Computed values

* Ag₂Br₆CaRb₂ [C2/m, No. 12]: r²SCAN+rVV10 Bader partial charge averaged over Rb sites 0.86 e, Bader partial charge averaged over Ag sites 0.47 e, Bader partial charge averaged over Ca sites 1.56 e, Bader partial charge averaged over Br sites -0.70 e